DFT results

LDA predicts that CeCoSi [P4/nmm] (+1.5% uniaxial strain along [001]) has a mean density of states in a window of roughly ±0.2 eV centred on E$_{F}$ of 2.392 states/eV per atom, a spin polarization near the Fermi level of 56.70 % and a largest atomic spin magnetic moment of 0.511 μ_B.
GGA-PBEsol gives Cd4SnSe5 [R-3m] (on the lattice of Cd4SnS5) a mean density of states in a window of roughly ±0.2 eV centred on E$_{F}$ of 0.117 states/eV per atom.
OFR2 predicts that Ti$_{3}$NbFe [C2/m] (at 4 GPa) has a mean density of states in a window of roughly ±0.2 eV centred on E$_{F}$ of 0.998 states/eV per atom.
LDA predicts that Nb$_{2}$AlC MAX phase [P6$_{3}$/mmc] (+1.2% shear strain between [1-100] and [11-20]) has a mean density of states in a window of roughly ±0.2 eV centred on E$_{F}$ of 0.403 states/eV per atom.
HSE predicts that NiAs-type aluminum phosphide [P6$_{3}$/mmc] (-0.75% biaxial strain in the (11-20) plane) has a mean density of states in a window of roughly ±0.2 eV centred on E$_{F}$ of 0.083 states/eV per atom, a strain energy per atom of 1.300 meV atom⁻¹ and a mean biaxial stress (tension positive) of -1.753 GPa.
MS-B86bl predicts that TiCoSi [P$\bar{6}$2m] has a mean density of states in a window of roughly ±0.2 eV centred on E$_{F}$ of 0.650 states/eV per atom.
r2SCAN-L predicts that MgCrRh$_{2}$ [P4/mmm] has a mean density of states in a window of roughly ±0.2 eV centred on E$_{F}$ of 0.768 states/eV per atom, a Fermi-surface average of v$_{F}$ of 2.416 10⁵ m/s, a spin polarization near the Fermi level of 62.34 % and a largest atomic spin magnetic moment of 2.304 μ_B.
r²SCAN predicts that TiFe$_{4}$Zn [F$\bar{4}$3m] (-0.8% biaxial strain in the (110) plane) (remark: doubtful) has a mean density of states in a window of roughly ±0.2 eV centred on E$_{F}$ of 0.573 states/eV per atom, a spin polarization near the Fermi level of -22.07 % and a largest atomic spin magnetic moment of 2.047 μ_B.
SCAN gives TiNi$_{4}$Au [F$\bar{4}$3m] (at 2.5 GPa) a mean density of states in a window of roughly ±0.2 eV centred on E$_{F}$ of 0.606 states/eV per atom.
r²SCAN gives TaW$_{4}$Cr$_{4}$ [I4/mmm] (at 6 GPa) a mean density of states in a window of roughly ±0.2 eV centred on E$_{F}$ of 0.493 states/eV per atom.
HSE gives Cd4PbTe5 [R-3m] (remark: doubtful) a mean density of states in a window of roughly ±0.2 eV centred on E$_{F}$ of 0.159 states/eV per atom.
LDA predicts that Au$_{2}$Pb$_{3}$ [P6$_{3}$/mmc] (+0.5% biaxial strain in the (0001) plane) has a mean density of states in a window of roughly ±0.2 eV centred on E$_{F}$ of 0.501 states/eV per atom.
GGA-PBEsol predicts that Sc2TiCu [P4/mmm] (-1.5% uniaxial strain along [001]) has a mean density of states in a window of roughly ±0.2 eV centred on E$_{F}$ of 1.126 states/eV per atom, a Fermi-surface average of v$_{F}$ of 2.493 10⁵ m/s, a strain energy per atom of 0.628 meV atom⁻¹ and a uniaxial stress (tension positive) of -0.839 GPa.
HSE predicts that TiNiCu$_{2}$ [P2$_{1}$/m] (-0.5% biaxial strain in the (001) plane) has a mean density of states in a window of roughly ±0.2 eV centred on E$_{F}$ of 0.313 states/eV per atom, a strain energy per atom of 0.562 meV atom⁻¹ and a mean biaxial stress (tension positive) of -1.356 GPa.
MS-PBEl gives MnAu4Mg3 [I4/mmm] (+2.25% biaxial strain in the (001) plane) a mean density of states in a window of roughly ±0.2 eV centred on E$_{F}$ of 0.332 states/eV per atom, a spin polarization near the Fermi level of -17.12 % and a largest atomic spin magnetic moment of 4.128 μ_B.
r²SCAN gives Al$_{3}$PAs$_{2}$ [Immm] a mean density of states in a window of roughly ±0.2 eV centred on E$_{F}$ of 0.323 states/eV per atom.
r²SCAN predicts that Sr$_{2}$VGeO$_{6}$ [Fm$\bar{3}$m] (+1.5% shear strain between [001] and [110]) has a mean density of states in a window of roughly ±0.2 eV centred on E$_{F}$ of 0.440 states/eV per atom, a spin polarization near the Fermi level of 100 % and a largest atomic spin magnetic moment of 1.054 μ_B.
BEEF-vdW predicts that iron(III) telluride [R$\bar{3}$] has a mean density of states in a window of roughly ±0.2 eV centred on E$_{F}$ of 0.987 states/eV per atom, a spin polarization near the Fermi level of -27.98 % and a largest atomic spin magnetic moment of 2.529 μ_B.
r²SCAN predicts that Ca$_{2}$Cr$_{2}$O$_{5}$ [P4/mmm] (remark: not the ground state) has a mean density of states in a window of roughly ±0.2 eV centred on E$_{F}$ of 0.290 states/eV per atom, a spin polarization near the Fermi level of 99.82 % and a largest atomic spin magnetic moment of 2.401 μ_B.
HSE predicts that Ba$_{3}$InO [Pm$\bar{3}$m] has a mean density of states in a window of roughly ±0.2 eV centred on E$_{F}$ of 0.809 states/eV per atom.
GGA-PBEsol gives HfZr$_{3}$Sb$_{2}$P$_{2}$ [P3m1] (-0.5% biaxial strain in the (10-10) plane) a mean density of states in a window of roughly ±0.2 eV centred on E$_{F}$ of 0.232 states/eV per atom, a strain energy per atom of 0.642 meV atom⁻¹ and a mean biaxial stress (tension positive) of -1.064 GPa.
LDA predicts that ikunolite (Bi$_{4}$S$_{3}$) has a mean density of states in a window of roughly ±0.2 eV centred on E$_{F}$ of 0.139 states/eV per atom.
WC gives ordered In$_{0.6}$Al$_{0.4}$P [R$\bar{3}$m] a mean density of states in a window of roughly ±0.2 eV centred on E$_{F}$ of 0.489 states/eV per atom.
r2SCAN+D3(BJ) predicts that Hf2NbSe6 [C2/m] (on the lattice of Hf2VSe6) has a mean density of states in a window of roughly ±0.2 eV centred on E$_{F}$ of 0.339 states/eV per atom.
vdW-DF2 predicts that Mn$_{2}$RuZnC [P4/mmm] (remark: not the ground state) has a mean density of states in a window of roughly ±0.2 eV centred on E$_{F}$ of 0.632 states/eV per atom, a spin polarization near the Fermi level of -57.00 % and a largest atomic spin magnetic moment of 2.887 μ_B.
HSE03 gives Ba$_{2}$Ga$_{3}$Al$_{4}$Ge [P$\bar{4}$m2] (+4.5% biaxial strain in the (001) plane, other dimensions held) a mean density of states in a window of roughly ±0.2 eV centred on E$_{F}$ of 0.249 states/eV per atom, a strain energy per atom of 33.25 meV atom⁻¹ and a mean biaxial stress (tension positive) of 4.605 GPa.
LAK predicts that NbMoB [Cmcm] has a mean density of states in a window of roughly ±0.2 eV centred on E$_{F}$ of 0.356 states/eV per atom.
GGA-PBEsol predicts that LaGdNi$_{4}$Ga$_{2}$ [P$\bar{6}$m2] (at 8 GPa) has a mean density of states in a window of roughly ±0.2 eV centred on E$_{F}$ of 0.561 states/eV per atom, a spin polarization near the Fermi level of 0.03 % and a largest atomic spin magnetic moment of 6.938 μ_B.
PBEsol+SOC gives PbFe2Cl6 [P-31m] a mean density of states in a window of roughly ±0.2 eV centred on E$_{F}$ of 1.078 states/eV per atom, a largest atomic spin magnetic moment of 3.493 μ_B and a magnitude of the largest atomic orbital magnetic moment of 0.144 μ_B.
HSEsol predicts that HfNi$_{2}$Ru$_{4}$Zn [Amm2] (-2.25% biaxial strain in the (001) plane) has a mean density of states in a window of roughly ±0.2 eV centred on E$_{F}$ of 0.619 states/eV per atom, a strain energy per atom of 14.60 meV atom⁻¹ and a mean biaxial stress (tension positive) of -8.253 GPa.
r²SCAN gives CrB-type YGe a mean density of states in a window of roughly ±0.2 eV centred on E$_{F}$ of 0.453 states/eV per atom and a Fermi-surface average of v$_{F}$ of 5.128 10⁵ m/s.
r2SCAN-L gives Mn$_{3}$Ta$_{5}$ [P4/mmm] a mean density of states in a window of roughly ±0.2 eV centred on E$_{F}$ of 0.333 states/eV per atom.